At the ωB97M-V//r2SCAN+rVV10 level, a full inhibitor layer of bis(dimethylamino)dimethylsilane (bound by SiMe2(NMe2)2 + H* → SiC4H12N* + C2H7N) on amorphous HfO₂ surface bearing 6.7 OH groups per nm² (A = 1.19 nm², θ = 1.7 molecules nm⁻²) (remark: r2SCAN+rVV10 missed its lab check on layers' densities and losses; one patch of a glass that a learned potential made; sensitive to the site; the full layer is bonded otherwise than a lone molecule) shows an average energy change of the reaction per molecule of -1.33 eV and a ΔE_r of re-attaching the weakest-held molecule of -1.30 eV.

At the ωB97M-V//r2SCAN+rVV10 level, a full inhibitor layer of (diethylamino)trimethylsilane (bound by SiMe3(NEt2) + H* → SiC3H9* + C4H11N) on amorphous SiO₂ surface bearing 4.1 OH groups per nm² (A = 1.45 nm², θ = 2.8 molecules nm⁻²) (remark: r2SCAN+rVV10 missed its lab check on layers' densities and losses; one patch of a glass that a learned potential made; the slab has a lower form) shows an average energy change of the reaction per molecule of -0.96 eV and a ΔE_r of re-attaching the weakest-held molecule of -0.75 eV.

According to optB88-vdW//r2SCAN+rVV10, a full inhibitor layer of pentanenitrile (bound by BuCN → C5H8N* + ½ H2) on clean (0001) surface of ruthenium (A = 1.57 nm², θ = 2.5 molecules nm⁻²) (remark: r2SCAN+rVV10 missed its lab check on layers' densities and losses) has an average energy change of the reaction per molecule of -1.10 eV and a ΔE_r of re-attaching the weakest-held molecule of -0.77 eV.

At the ωB97M-V//r2SCAN+rVV10 level, a full inhibitor layer of benzotriazole (bound by benzotriazole + NH2* → C6H4N3* + NH3) on NH₂/NH-terminated amorphous Si₃N₄ (4.3 NH₂/nm², 4.3 NH/nm²) (A = 1.16 nm², θ = 3.4 molecules nm⁻²) (remark: r2SCAN+rVV10 missed its lab check on layers' densities and losses; one patch of a glass that a learned potential made; the slab has a lower form) shows an average energy change of the reaction per molecule of -0.32 eV and a ΔE_r of re-attaching the weakest-held molecule of -0.09 eV.

At the rev-vdW-DF2//r2SCAN+rVV10 level, a full inhibitor layer of butylphosphonic acid (bound by BuPO3H2 → PC4H10O3* + ½ H2) on clean (110) surface of molybdenum (A = 1.54 nm², θ = 5.9 molecules nm⁻²) (remark: r2SCAN+rVV10 missed its lab check on layers' densities and losses; its electronic state is in doubt) shows an average energy change of the reaction per molecule of -2.49 eV and a ΔE_r of re-attaching the weakest-held molecule of -1.03 eV.

According to r2SCAN+rVV10, a full inhibitor layer of acetone (bound by acetone → C3H5O* + ½ H2) on clean (111) surface of copper (A = 1.48 nm², θ = 4.7 molecules nm⁻²) (remark: this method missed its lab check on layers' densities and losses; the full layer is unfavourable at 200 °C and 100 Pa) has an average energy change of the reaction per molecule of -0.20 eV and a ΔE_r of re-attaching the weakest-held molecule of -0.14 eV.

At the HSE06-D3(BJ)//r2SCAN+rVV10 level, a full inhibitor layer of CF3C2H4SH (bound by CF3C2H4SH + OH* → C3H4SF3* + H2O) on amorphous Al₂O₃ surface bearing 7.2 OH groups per nm² (A = 1.11 nm², θ = 2.7 molecules nm⁻²) (remark: r2SCAN+rVV10 missed its lab check on layers' densities and losses; one patch of a glass that a learned potential made; the full layer is unfavourable at 200 °C and 100 Pa; the slab has a lower form) shows an average energy change of the reaction per molecule of -0.14 eV and a ΔE_r of re-attaching the weakest-held molecule of 0.01 eV.

According to r2SCAN+rVV10, a full inhibitor layer of trimethoxy(phenyl)silane (bound by SiPh(OMe)3 → SiC9H13O3* + ½ H2) on clean (110) surface of tungsten (A = 1.48 nm², θ = 1.3 molecules nm⁻²) (remark: this method missed its lab check on layers' densities and losses; a molecule has in effect broken) has an average energy change of the reaction per molecule of -3.43 eV and a ΔE_r of re-attaching the weakest-held molecule of -3.03 eV.